Task: estimate the r²SCAN+rVV10 shifted to the HSE06 gap result for UCe2Rb2S6 (C2/m).
Answer: direct absorption onset at α = 10 μm⁻¹ 5.12 eV

Q: What does r2SCAN give for the 193Ir Mössbauer spectrum of Sc2Ir6P (Fm-3m)?
A: The Ir quadrupole splitting is -0.60 mm/s, the electric field gradient (EFG) Vzz at iridium nuclei is -3.89 ×10²¹ V/m² and the asymmetry parameter of the electric field gradient at Ir is 0.00.

Q: What does r²SCAN+rVV10 give for the 197Au Mössbauer spectrum of Ag3AuI8 (C2/m)?
A: The Au quadrupole splitting is 0.38 mm/s, the electric field gradient (EFG) Vzz at gold nuclei is 3.61 ×10²¹ V/m² and the asymmetry parameter of the electric field gradient at Au is 0.11.

Task: estimate the r2SCAN result for the 193Ir Mössbauer spectrum of ThCr2Si2-type Ir2TbSi2.
Answer: Ir quadrupole splitting -0.42 mm/s, electric field gradient (EFG) Vzz at iridium nuclei -2.73 ×10²¹ V/m² and asymmetry parameter of the electric field gradient at Ir 0.00